| Compound | System | Functional | Remark | Core-level Cu 2p3/2 binding energy (from the Fermi level, calibrated to one measured line) [eV] | Core-level Cu 2p3/2 binding-energy shift (relative to the substrate's own line) [eV] | Initial-state part of the Cu 2p3/2 shift (relative to the substrate's own line) [eV] | Final-state (screening) part of the Cu 2p3/2 shift (relative to the substrate's own line) [eV] |
|---|---|---|---|---|---|---|---|
| pristine Cu(100) | surface Cu atom (bonded to 8 Cu, and to Mg of the adsorbate; level with the adsorbate-free surface's top heavy atom; one of 4 alike) beside reacted MgCp2 (split into C5H5Mg (on Cu) and C5H5 (on Cu)), at a coverage of 0.99/nm² | r2SCAN ΔSCF on r2SCAN+rVV10 geometries | its lab check passed, but had no case like this; other products may be lower | 932.67 | -0.14 | -0.32 | 0.18 |